HSE06 hybrid DFT predicts that the Al(Si)–C(Si) pair in zinc-blende silicon carbide (3C polytype, charge 0, spin 1/2, about Cs symmetry, nucleus: Si with 4 C at 1.86 to 1.94 Å, 1.94 Å from the atom with the most spin, mean of 2 alike) has a site spin magnetisation (Voronoi-cell integration) of 0.005 electrons, a s contribution to the site's PAW-sphere spin magnetisation of -0.003 electrons, an integrated p spin density inside the atomic PAW sphere of -0.003 electrons and a d contribution to the site's PAW-sphere spin magnetisation of 0.008 electrons.
PBEsol on HSE06 geometries gives the Ti(Hf)–Zr(Hf) pair in hafnium dioxide (HfO2) (No. 29) (charge +1, spin 1/2, about C1 symmetry, nucleus: Zr with 7 O at 2.01 to 2.51 Å, part of the defect, 4.68 Å from the atom with the most spin) (remark: a lower, rearranged state exists; the electron may be partly the host's own) a site spin magnetisation (Voronoi-cell integration) of 0.001 electrons.